{"formula": "iron orthotantalate", "sg": "P21/c", "xc": "HSE06", "remark": "not the ground state", "magnetic moment [Bohr magnetons per atom]": 0.83}
{"formula": "AuZn3", "sg": "Pm-3m", "xc": "PBEsol", "remark": "without LO-TO splitting", "maximum zone-center phonon frequency (no LO-TO splitting) [cm⁻¹]": 179}
{"formula": "titanium(IV) oxide(B)", "sg": "C2/m", "xc": "PBEsol", "m_e* [m_0]": 2.00, "lab value": "TiO2 (anatase, I41/amd): electron mass 1 m_e (smallest effective mass, slightly oxygen-deficient)"}
{"formula": "GaAlN2", "sg": "P3m1", "xc": "RPBE", "structural energy difference relative to the Pmn21 form [meV per atom]": 5.13}
{"formula": "HfSnO4", "sg": "P4/mmm", "case": "at 8 GPa", "xc": "PBEsol", "mean atomic volume [A^3/atom]": 10.5}
{"formula": "TaVO4", "sg": "Cmmm", "case": "+0.8% biaxial strain in the (001) plane", "xc": "PBE", "longest Ta bond length in the first coordination shell [angstrom]": 2.011, "strain perpendicular to the (001) plane [%]": -0.512}
{"formula": "AgAl3", "sg": "Pm-3m", "xc": "PBE+D3(BJ)", "remark": "doubtful: it includes the strain energy of another functional's geometry", "structural energy difference relative to the P-1 form [meV per atom]": 52.48}
{"formula": "Hf2InKO6", "sg": "P4/mmm", "case": "external pressure of 5 GPa", "xc": "PET-MAD-S 1.6 (machine-learned potential)", "mean atomic volume [A^3/atom]": 13.2}
{"formula": "Al", "sg": "Fm-3m", "xc": "revPBE", "elastic constant C44 [GPa]": 30.39, "polycrystalline Poisson's ratio ν (Hill average)": 0.341, "longitudinal wave speed c_L in a polycrystal [km s⁻¹]": 6.510, "shear sound speed (polycrystalline) [km s⁻¹]": 3.202, "Debye characteristic temperature from elastic data [K]": 418.4, "lab value": "C44 28 GPa (fcc, single crystal, 298 K), Poisson's ratio 0.35 (fcc), longitudinal speed of sound 6.42 km/s (approximate), transverse speed of sound 3.13 km/s, Debye temperature 428 K (fcc)"}
{"formula": "ErRh3C", "sg": "Pm-3m", "xc": "PBEsol", "lowest zone-center optical phonon frequency (negative if imaginary) [cm⁻¹]": 104.9}
{"formula": "AuInO2", "sg": "P4mm", "case": "constrained to the AuGaO2 lattice", "xc": "PBE+D3(BJ)", "DOS within ~0.2 eV of E_F [states/eV per atom]": 0.667, "mean Fermi speed [10⁵ m/s]": 2.137}
{"formula": "Ge2HfO6Ti", "sg": "P4/mmm", "xc": "PBEsol", "remark": "doubtful", "hole effective mass m_h* harmonically averaged over directions [m_0]": 1.563}
{"formula": "O6RuSr2Ti", "sg": "P4/mmm", "case": "constrained to the Sr2HfRuO6 lattice", "xc": "PBEsol", "DOS within ~0.2 eV of E_F [states/eV per atom]": 0.440, "spin polarisation near the Fermi level [%]": 2.81, "maximum local spin moment [μB]": 0.644}
{"formula": "Ga2SeTe", "sg": "R3m", "case": "+2% equibiaxial strain in (0001)", "xc": "PBE+D3(BJ)", "strain perpendicular to the (0001) plane [%]": -1.490}
{"formula": "SiTa", "sg": "I-4m2", "xc": "PET-OMAD-S (machine-learned potential)", "mean atomic volume [A^3/atom]": 16.4}
{"formula": "IrCuAl4", "sg": "P4/mmm", "xc": "PBEsol", "DOS within ~0.2 eV of E_F [states/eV per atom]": 0.410}
{"formula": "BiGeSbTe4", "case": "two-dimensional crystal, in-plane strain: +1%, biaxial", "xc": "revPBE", "remark": "doubtful", "E_vac − E_CBM [eV]": 5.04}
{"formula": "Al3GaIn2N6", "sg": "Cm", "case": "-1.5% equibiaxial strain in (001)", "xc": "PBE", "remark": "doubtful", "hole effective mass m_h* harmonically averaged over directions [m_0]": 1.156}
{"formula": "TiCoCu2", "sg": "Pmmm", "case": "+1.5% uniaxial strain along [100]", "xc": "PBE", "magnetic moment [Bohr magnetons per atom]": 0.09}
{"formula": "rhombohedral BiAlO3", "sg": "R3c", "case": "+1% biaxial strain in the (0001) plane", "xc": "PBE", "E(ε) − E(0) [meV per atom]": 2.672, "average in-plane stress (tensile positive) [GPa]": 3.671}
{"formula": "B2 MgAu", "sg": "Pm-3m", "xc": "AM05", "DOS within ~0.2 eV of E_F [states/eV per atom]": 0.275, "mean Fermi speed [10⁵ m/s]": 13.74}
{"formula": "N2NbTa", "sg": "P321", "xc": "LDA", "remark": "doubtful: it includes the strain energy of another functional's geometry", "E_form [eV atom⁻¹]": -1.57}
{"formula": "Ge3Sb8Si2Sn", "sg": "Pm", "xc": "SCAN", "DOS within ~0.4 eV of E_F [states/eV per atom]": 0.286}
{"formula": "Lu2O7Zr2 pyrochlore", "xc": "PBEsol", "calculated smallest direct gap [eV]": 2.262}